DFT results

In experiments on FeI2 (P-3m1), the formation enthalpy is -27 kcal/mol (298 K). Within DFT (PBE), 1T-FeI$_{2}$ is found to have a heat of formation of -0.1 eV/atom.